Simulation summary

TiCO4 (space group P63mc) by LDA (remark: doubtful) → hole eff. mass (directional harmonic avg.) 1.528 m0
Ga3TeSeS, sheet, +3% biaxial strain in its plane by PBE → hole eff. mass (directional harmonic avg.) 2.181 m0
GeSi2O6 (space group C2) by MS2 (remark: doubtful) → hole eff. mass (directional harmonic avg.) 3.329 m0
Pb3ZrTi2O9 (space group P4mm) by PBE → hole eff. mass (directional harmonic avg.) 0.622 m0, Voigt–Reuss–Hill shear modulus 31.49 GPa, polycrystalline Young's modulus (Hill) 80.13 GPa, elastic stiffness c11 174.3 GPa, elastic stiffness c12 76.69 GPa
Ba2AlTaO6 (space group P4/mmm), +2% biaxial strain in the (100) plane by LAK → hole eff. mass (directional harmonic avg.) 1.501 m0, strain-induced change in total energy 8.861 meV/atom, half-trace of the in-plane stress tensor (compression negative) 5.471 GPa
CdZnS2 (space group P-4m2), -1% uniaxial strain along [110] by PBEsol → hole eff. mass (directional harmonic avg.) 0.330 m0, strain-induced change in total energy 0.241 meV/atom, uniaxial stress σ (positive in tension) -0.359 GPa
NaBiS2 (space group R-3m) by PBE (remark: doubtful) → hole eff. mass (directional harmonic avg.) 0.869 m0
SnHfO2S (space group P4/mmm), at 6 GPa by GLLB-SC → hole eff. mass (directional harmonic avg.) 0.141 m0
In4SiGe3O14 (space group R-3m), -2% uniaxial strain along [1-100] by r²SCAN (remark: doubtful) → hole eff. mass (directional harmonic avg.) 2.502 m0
Cu2PbO2 (space group C2/c), +3.38% shear strain between [001] and [010] by PBEsol (remark: doubtful) → hole eff. mass (directional harmonic avg.) 1.352 m0
WMo3Te8 (space group Imm2) by r²SCAN (remark: doubtful) → hole eff. mass (directional harmonic avg.) 1.356 m0
cubic perovskite BaTiO3 by rev-vdW-DF2 → hole eff. mass (directional harmonic avg.) 1.091 m0
CdZn3O4 (space group Cm), at 8 GPa by r²SCAN → hole eff. mass (directional harmonic avg.) 0.443 m0
HfZrSn2O8 (space group Pm), on the lattice of HfZrTi2O8 by PBE (remark: doubtful) → hole eff. mass (directional harmonic avg.) 5.590 m0
α-Si3N4, -0.5% biaxial strain in the (0001) plane by PBE (remark: doubtful) → hole eff. mass (directional harmonic avg.) 1.454 m0
zinc-blende GaP (space group F-43m), -2% uniaxial strain along [110] by LDA → hole eff. mass (directional harmonic avg.) 0.218 m0, strain-induced change in total energy 3.656 meV/atom, uniaxial stress σ (positive in tension) -2.979 GPa [experiment: unstrained GaP (F-43m): hole mass = 0.5 m_e (298 K)]
Hf4PtS2Se8 (space group P3m1) by r²SCAN+D3(BJ) → hole eff. mass (directional harmonic avg.) 1.638 m0
Li5SbO5 (space group C2/m) by GLLB-SC (remark: doubtful) → hole eff. mass (directional harmonic avg.) 1.563 m0
CdCaF4 (space group Cmmm) by PBE (remark: doubtful) → hole eff. mass (directional harmonic avg.) 2.416 m0
Ga2AlN3 (space group P3m1), at 6 GPa by PBEsol → hole eff. mass (directional harmonic avg.) 0.630 m0
Sc2InGaO6 (space group Cm) by PBE (remark: doubtful) → hole eff. mass (directional harmonic avg.) 1.640 m0
ScAl2B2N5 (space group R3m) by PBEsol → hole eff. mass (directional harmonic avg.) 0.795 m0
Cs2MnSe2 (space group Ibam) by LDA (remark: doubtful) → hole eff. mass (directional harmonic avg.) 1.479 m0
WMoTe4 (space group P-6m2), at 1.5 GPa by rev-vdW-DF2 (remark: doubtful) → hole eff. mass (directional harmonic avg.) 1.386 m0